At the PET-OMat-S (machine-learned potential) level, HgZn3Se3Te [P3m1] (remark: without LO-TO splitting) shows a highest zone-center phonon of 210 cm⁻¹.
According to PET-MAD-S 1.6 (machine-learned potential), Lu2Cl3I3 [P-6] (remark: without LO-TO splitting) has a highest zone-center phonon of 283 cm⁻¹.
According to r2SCAN meta-GGA, Cd2La2CuAgP4 [Cm] (cell parameters taken from Mg2La2CuAgP4) (remark: without LO-TO splitting) has a highest zone-center phonon of 319 cm⁻¹.
At the r2SCAN meta-GGA level, Zr2Se [P-3m1] (remark: without LO-TO splitting) shows a highest zone-center phonon of 227 cm⁻¹.
At the PET-MAD-S 1.6 (machine-learned potential) level, Sc4PTe4 [C2/m] (remark: without LO-TO splitting) shows a highest zone-center phonon of 295 cm⁻¹.
According to HSE06 hybrid DFT, TaTiNb4Si4 [P4/m] ((001)-plane biaxial strain: +0.5%) (remark: without LO-TO splitting) has a highest zone-center phonon of 486 cm⁻¹.
At the r2SCAN meta-GGA level, Sn4PbSeTe4 [R3m] (remark: without LO-TO splitting) shows a highest zone-center phonon of 141 cm⁻¹.
According to DFT-LDA, SnSTe [I2_12_12_1] (remark: doubtful: it relaxed to a cell whose proportions differ from the given one's by over 8%; without LO-TO splitting) has a highest zone-center phonon of 317 cm⁻¹.
At the DFT (PBEsol) level, Lu2BiPO6 [R3m] (remark: without LO-TO splitting) shows a highest zone-center phonon of 788 cm⁻¹.
At the r2SCAN meta-GGA level, Pb2ZnSSe2 [P-3m1] (cell parameters taken from Pb2SnSSe2) (remark: without LO-TO splitting) shows a highest zone-center phonon of 189 cm⁻¹.
At the EAM (force field) level, MgPd3Au2 [P-3m1] (cell parameters taken from MgPd3Cu2) (remark: without LO-TO splitting) shows a highest zone-center phonon of 373 cm⁻¹.
At the r2SCAN meta-GGA level, YTiZr [P3m1] (remark: without LO-TO splitting) shows a highest zone-center phonon of 208 cm⁻¹.